Computed values

- ordered SnS0.25Se0.5Te0.25 (Pmm2, no. 25): MACE-MPA-0 (machine-learned potential) lowest optical phonon frequency at Γ (imaginary shown as negative) -98.61 cm^-1
- ordered InP0.5As0.5 (P-4m2, no. 115): MACE-MPA-0 (machine-learned potential) lowest optical phonon frequency at Γ (imaginary shown as negative) 65.13 cm^-1
- InScO3 (C2/m): SevenNet-0+D3(BJ) (machine-learned potential) lowest optical phonon frequency at Γ (imaginary shown as negative) 50.22 cm^-1
- HgZnSe2 (R3m), -1% biaxial strain in the (0001) plane: Stillinger-Weber (force field) lowest optical phonon frequency at Γ (imaginary shown as negative) 57.30 cm^-1